Simulation summary

diamond-cubic Ge (Fd-3m), C on Ge's site next to Ga on Ge's site, at the measured lattice, charge -1, C3v symmetry
functional: HSE06 hybrid DFT
average C–Ge bond length (3 bonds of the defect C, 64-site supercell, single k-point): 2.078 Å